DFT results

Within r2SCAN+rVV10, Rb2TcBrCl5 (I4mm) is found to have a Cl 3p orbital occupancy per atom of 5.5 and a VBM-referenced center of mass of the occupied Cl 3p partial DOS of -2.07 eV. orthorhombic BiLa₃Te₂ (No. 71) was studied in r2SCAN+rVV10, where its volume per atom equals 34.6 Å3/atom. monoclinic AgBr₈Fe₂Tl (No. 12) was studied in r2SCAN+U+rVV10, where its heat of formation equals -0.65 eV per atom. hexagonal BaO₃Pd (No. 185) was studied in r2SCAN + spin-orbit coupling, where its magnitude of the valence-band spin splitting equals 0.00 meV and its spin-splitting energy ΔE (CB) equals 0.00 meV. K2Na2HgSb2 (R-3m) was studied in r2SCAN+rVV10, where its heat of formation equals -0.46 eV per atom. tetragonal As₄Hf₃Ni₄ (No. 121) was studied in r²SCAN, where its stiffness matrix element C11 equals 224 GPa, its stiffness matrix element C12 equals 90.2 GPa, its stiffness matrix element C13 equals 89.9 GPa, its stiffness matrix element C33 equals 224 GPa, its stiffness matrix element C44 equals 72.6 GPa and its stiffness matrix element C66 equals 78.7 GPa. orthorhombic La₄P₃Se (No. 65) was studied in r2SCAN+rVV10, where its real part of the dielectric function at 633 nm equals 8.9 and its Im(ε) at 633 nm equals 5.0. monoclinic GePt₆SiSr₂ (No. 12) was studied in r²SCAN, where its R at λ = 450 nm equals 51 %, its R at λ = 550 nm equals 52 %, its R at λ = 633 nm equals 55 % and its R at λ = 650 nm equals 55 %.